Simulation summary

At the HSE06 level, Na2Ag3F4Br (Cm) (remark: doubtful: the cell and its end members may not have kept one structure) shows an enthalpy of mixing ΔH_mix from the I4/m end members Ag5F4Br and Na5F4Br of -2.750 meV per atom. According to r2SCAN, Na3Ag2F4Br (Cm) (remark: doubtful: the cell and its end members may not have kept one structure) has an enthalpy of mixing ΔH_mix from the I4/m end members Ag5F4Br and Na5F4Br of 11.65 meV per atom.